DFT results

Within transition-state theory on HSE06-D3(BJ)//r2SCAN+rVV10, HfCl4 adsorbed on a full inhibitor layer of benzenethiol (bound by PhSH + NH2* → C6H5S* + NH3; 3.4 per nm²) on a-Si3N4 with 4.3 NH2/nm² and 4.3 NH/nm² (1.16 nm² supercell, gas pressure 10 Pa) (remark: not checked against measurements; one patch of a glass that a learned potential made; the slab has a lower form; with estimated vibrations) is found to have a log10 θ_mol,eq (fractional, non-reactive) at 250 °C of -8.0.
Within RPBE//r2SCAN+rVV10, the reaction OctSH → C8H17S* + H* (by S-H scission; OctSH = 1-octanethiol) on clean W(110) surface (1.48 nm² periodic slab model) (remark: not checked against measurements) is found to have a reaction energy to the adsorbed products, relative to the separated reactants of -1.96 eV.
Dicarbonyl(methylcyclopentadienyl)(nitrosyl)molybdenum adsorbed on AlN(0001) slab in which three of every four top aluminum atoms carry NH2 and the fourth carries NH3 (1.00 nm² supercell, gas pressure 10 Pa) was studied in transition-state theory on r2SCAN+rVV10 (remark: not checked against measurements; the polar slab has an unscreened field), where its log10 θ_mol,eq (fractional, non-reactive) at 250 °C equals -7.9.
Within HSE06, a Ga atom (bonded to 3 N at 1.87 to 1.89 Å; 0.0 Å from the defect's centre; 1.1 Å into the GaN from the interface at the Ga face (0001) of GaN) at a Ga dangling bond (backed by three N) (charge +1; 1.1 Å into the GaN from the interface at the Ga face (0001) of GaN) in a stack of SiO2 on the polar faces of GaN (remark: one small model of the interface) is found to have a ground-state intrinsic atomic orbital (IAO) charge on the gallium atom of 0.96 e.